r2SCAN predicts that GaN:Nd (4.17 cat%), layered hexagonal structure with the layers fixed flat (cell and ions relaxed to zero stress, single Ga₄₆Nd₂N₄₈ SQS cell) (remark: not checked against measurements) has a relative energy (wurtzite phase = 0) of 469.8 meV per formula unit.
LDA gives Sc-alloyed layered hexagonal AlN (buckling fixed at zero) with an overall Sc cation fraction of 50% and layer-by-layer dopant filling of contiguous basal planes (Al₂₄Sc₂₄N₄₈ supercell, zero stress) (remark: not checked against measurements) a relative energy (wurtzite phase = 0) of -70.2 meV per formula unit.
r2SCAN predicts that rs-AlN with 8.33 cation% Ca and 8.33 cation% Si (cell and ions relaxed to zero stress, single Al₄₀Ca₄Si₄N₄₈ SQS cell) (remark: the same calculation in r2SCAN+rVV10 missed its lab check) has a relative energy (wurtzite phase = 0) of 388.0 meV per formula unit.
r2SCAN predicts that zinc and vanadium co-doped AlN, hexagonal BN-like polymorph with planarity enforced, 25% and 12.5% of cation sites respectively (cell and ions relaxed to zero stress, single Al₃₀Zn₁₂V₆N₄₈ SQS cell) (remark: not checked against measurements) has a relative energy (wurtzite phase = 0) of 193.0 meV per formula unit.
r2SCAN gives magnesium and zirconium co-doped GaN, hexagonal BN-like polymorph with planarity enforced, 4.17% and 4.17% of cation sites respectively (cell and ions relaxed to zero stress, single Ga₄₄Mg₂Zr₂N₄₈ SQS cell) (remark: not checked against measurements) a relative energy (wurtzite phase = 0) of 421.2 meV per formula unit.
HSE06 on r2SCAN+rVV10 geometries gives In-doped rocksalt Al₀.₈₃Sc₀.₁₇N with 12.5% of the cation sites substituted (cell and ions relaxed to zero stress, single Al₃₄Sc₈In₆N₄₈ SQS cell) (remark: the same calculation in r2SCAN+rVV10 missed its lab check) a relative energy (wurtzite phase = 0) of 310.8 meV per formula unit.
LDA gives AlN:La (25 cat%), layered hexagonal structure with the layers fixed flat (cell and ions relaxed to zero stress, single Al₃₆La₁₂N₄₈ SQS cell) (remark: not checked against measurements) a relative energy (wurtzite phase = 0) of 271.8 meV per formula unit.
r2SCAN predicts that zb-AlN:Sc with Sc on 12.5% of cation sites (cell and ions relaxed to zero stress, single Al₄₂Sc₆N₄₈ SQS cell) (remark: not checked against measurements) has a relative energy (wurtzite phase = 0) of 67.0 meV per formula unit.
r2SCAN+rVV10 predicts that Sc-doped rocksalt GaN with 58.3% of the cation sites substituted (cell and ions relaxed to zero stress, single Sc₂₈Ga₂₀N₄₈ SQS cell) (remark: this method missed its lab check) has a relative energy (wurtzite phase = 0) of 30.3 meV per formula unit.
r2SCAN gives zb-AlN:Y with Y on 50% of cation sites (cell and ions relaxed to zero stress, single Al₂₄Y₂₄N₄₈ SQS cell) (remark: not checked against measurements) a relative energy (wurtzite phase = 0) of 163.1 meV per formula unit.
LDA gives zb-ZnO:Ca with Ca on 50% of cation sites (cell and ions relaxed to zero stress, single Zn₂₄Ca₂₄O₄₈ SQS cell) (remark: not checked against measurements) a relative energy (wurtzite phase = 0) of 74.3 meV per formula unit.
PBEsol predicts that rs-GaN with 4.17 cation% Zn and 4.17 cation% Hf (cell and ions relaxed to zero stress, single Ga₄₄Zn₂Hf₂N₄₈ SQS cell) (remark: the same calculation in r2SCAN+rVV10 missed its lab check) has a relative energy (wurtzite phase = 0) of 767.7 meV per formula unit.
r2SCAN gives rock salt GaN with Sc on 45.8% of the cation sites (stress-free, one quasi-random Ga26Sc22N48 cell) (remark: the same calculation in r2SCAN+rVV10 missed its lab check) a relative energy (wurtzite phase = 0) of 238.5 meV per formula unit.
r2SCAN gives zinc blende ZnO with uncompensated vacancies on 2.08% of the O sites (Zn₄₈O₄₇ supercell, zero stress) (remark: not checked against measurements) a relative energy (wurtzite phase = 0) of 16.2 meV per formula unit.
LDA predicts that ZB AlN containing 12.5% calcium and 12.5% silicon (cation basis) (cell and ions relaxed to zero stress, single Al₃₆Ca₆Si₆N₄₈ SQS cell) (remark: not checked against measurements) has a relative energy (wurtzite phase = 0) of 26.5 meV per formula unit.
r2SCAN+rVV10 predicts that zb-Ga₀.₇₅Sc₀.₂₅N:Al with Al on 33.3% of cation sites (cell and ions relaxed to zero stress, single Ga₂₀Al₁₆Sc₁₂N₄₈ SQS cell) (remark: not checked against measurements) has a relative energy (wurtzite phase = 0) of 64.7 meV per formula unit.
PBEsol gives zb-AlN:Cr with Cr on 25% of cation sites (cell and ions relaxed to zero stress, single Al₃₆Cr₁₂N₄₈ SQS cell) (remark: not checked against measurements; a structure has almost no gap, so the k-mesh may be too coarse; an electronic state is unsure) a relative energy (wurtzite phase = 0) of -14.4 meV per formula unit.
r2SCAN+rVV10 predicts that Lu-doped rocksalt AlN with 33.3% of the cation sites substituted (cell and ions relaxed to zero stress, single Al₃₂Lu₁₆N₄₈ SQS cell) (remark: this method missed its lab check) has a relative energy (wurtzite phase = 0) of 252.5 meV per formula unit.
HSE06 on r2SCAN+rVV10 geometries predicts that zinc blende ZnO doped with Sc on 4.17% of cation sites, charge-compensated by cation vacancies on 2.08% of cation sites (cell and ions relaxed to zero stress, single Zn₄₅Sc₂O₄₈ SQS cell) (remark: not checked against measurements) has a relative energy (wurtzite phase = 0) of 24.2 meV per formula unit.
LDA predicts that rock salt GaN with Zn on 16.7% of the cation sites and Ta on 8.33% of the cation sites (stress-free, one quasi-random Ga36Zn8Ta4N48 cell) (remark: the same calculation in r2SCAN+rVV10 missed its lab check) has a relative energy (wurtzite phase = 0) of 667.5 meV per formula unit.
r2SCAN gives Lu-doped rocksalt Al₀.₇₅Sc₀.₂₅N with 4.17% of the cation sites substituted (cell and ions relaxed to zero stress, single Al₃₄Sc₁₂Lu₂N₄₈ SQS cell) (remark: the same calculation in r2SCAN+rVV10 missed its lab check) a relative energy (wurtzite phase = 0) of 216.8 meV per formula unit.
r2SCAN gives magnesium and titanium co-doped AlN, hexagonal BN-like polymorph with planarity enforced, 12.5% and 12.5% of cation sites respectively (cell and ions relaxed to zero stress, single Al₃₆Mg₆Ti₆N₄₈ SQS cell) (remark: not checked against measurements) a relative energy (wurtzite phase = 0) of 107.0 meV per formula unit.
HSE06 on r2SCAN+rVV10 geometries predicts that zinc blende AlN doped with Si on 18.8% of cation sites, charge-compensated by cation vacancies on 6.25% of cation sites (cell and ions relaxed to zero stress, single Al₃₆Si₉N₄₈ SQS cell) (remark: not checked against measurements) has a relative energy (wurtzite phase = 0) of 68.9 meV per formula unit.
HSE06 on r2SCAN+rVV10 geometries predicts that layered hexagonal (held flat) GaN with Li on 12.5% of the cation sites and Nb on 12.5% of the cation sites (stress-free, one quasi-random Ga36Li6Nb6N48 cell) (remark: not checked against measurements) has a relative energy (wurtzite phase = 0) of 200.7 meV per formula unit.
PBEsol gives Be-doped Al₀.₇₅Sc₀.₂₅N in the planar-constrained layered hexagonal phase (18.8% cation substitution, compensating vacancies at 6.25% of N sites) (cell and ions relaxed to zero stress, single Al₂₇Sc₁₂Be₉N₄₅ SQS cell) (remark: not checked against measurements) a relative energy (wurtzite phase = 0) of 52.0 meV per formula unit.
LDA gives zinc blende Zn₀.₆₇Mg₀.₃₃O doped with Ga on 12.5% of cation sites, charge-compensated by cation vacancies on 6.25% of cation sites (cell and ions relaxed to zero stress, single Zn₂₃Mg₁₆Ga₆O₄₈ SQS cell) (remark: not checked against measurements) a relative energy (wurtzite phase = 0) of 39.0 meV per formula unit.
r2SCAN+rVV10 predicts that layered hexagonal (held flat) Al0.67Sc0.33N with Lu on 4.17% of the cation sites (stress-free, one quasi-random Al30Sc16Lu2N48 cell) (remark: not checked against measurements) has a relative energy (wurtzite phase = 0) of 76.7 meV per formula unit.
r2SCAN+rVV10 predicts that zinc and titanium co-doped Al₀.₆₇Sc₀.₃₃N, hexagonal BN-like polymorph with planarity enforced, 4.17% and 4.17% of cation sites respectively (cell and ions relaxed to zero stress, single Al₂₈Sc₁₆Ti₂Zn₂N₄₈ SQS cell) (remark: not checked against measurements) has a relative energy (wurtzite phase = 0) of 51.4 meV per formula unit.
PBEsol predicts that ZB GaN containing 8.33% calcium and 8.33% zirconium (cation basis) (cell and ions relaxed to zero stress, single Ga₄₀Ca₄Zr₄N₄₈ SQS cell) (remark: not checked against measurements) has a relative energy (wurtzite phase = 0) of 28.2 meV per formula unit.
PBEsol predicts that zb-ZnO:Mg with Mg on 50% of cation sites (cell and ions relaxed to zero stress, single Zn₂₄Mg₂₄O₄₈ SQS cell) (remark: not checked against measurements) has a relative energy (wurtzite phase = 0) of 23.9 meV per formula unit.
HSE06 on r2SCAN+rVV10 geometries predicts that rocksalt Al₀.₈₃Sc₀.₁₇N with O on 6.25% of the anion sites and compensating vacancies on 2.08% of the cation sites (cell and ions relaxed to zero stress, single Al₃₉Sc₈N₄₅O₃ SQS cell) (remark: the same calculation in r2SCAN+rVV10 missed its lab check) has a relative energy (wurtzite phase = 0) of 188.6 meV per formula unit.
r2SCAN+rVV10 predicts that zinc and hafnium co-doped AlN, hexagonal BN-like polymorph with planarity enforced, 25% and 25% of cation sites respectively (cell and ions relaxed to zero stress, single Al₂₄Zn₁₂Hf₁₂N₄₈ SQS cell) (remark: not checked against measurements) has a relative energy (wurtzite phase = 0) of 115.0 meV per formula unit.